DFT results

triclinic Mo7 N12 W1 (P1) by r²SCAN => magnetization M 0.00 μB/atom
tetragonal Be1 F5 Sb1 (P4/n) by r²SCAN+rVV10 => magnetization M 0.00 μB/atom
tetragonal SrAl2S4 (strontium thioaluminate) (I-42d) by r²SCAN => magnetization M 0.00 μB/atom
rhombohedral Se4 Sn1 Sr3 (R-3m) by r²SCAN+rVV10 => magnetization M 0.00 μB/atom
cubic Lu2Sn2O7 (lutetium stannate) (Fd-3m) by r²SCAN => magnetization M 0.00 μB/atom
cubic Ga2 Pd6 Pr3 (Im-3m) by r²SCAN (remark: 4f moments left out) => magnetization M 0.00 μB/atom
orthorhombic ScOF (scandium oxyfluoride) (Pca21) by r²SCAN => magnetization M 0.00 μB/atom
cubic Ba1 N1 Sc3 (Pm-3m) by r²SCAN (remark: the magnetic order is undecided) => magnetization M 0.06 μB/atom
rhombohedral CaPtF6 (calcium hexafluoroplatinate) (R-3) by r²SCAN+rVV10 => magnetization M 0.00 μB/atom
Hf2WC3 (C2/m) by r²SCAN => magnetization M 0.00 μB/atom
orthorhombic Ba3 Bi5 Mg6 Sb1 (Pnma) by HSE06 => magnetization M 0.00 μB/atom
BaGaSi (P-6m2) by r²SCAN+rVV10 => magnetization M 0.00 μB/atom
Ir5Ga (P63/mcm) by r²SCAN => magnetization M 0.00 μB/atom
cubic Ba2 Sb1 Zn1 (Fm-3m) by r²SCAN => magnetization M 0.00 μB/atom
trigonal H1 Tc2 (P-3m1) by r²SCAN+rVV10 => magnetization M 0.00 μB/atom
tetragonal Cd1 Pt2 Zn1 (P4/mmm) by PBE => magnetization M 0.00 μB/atom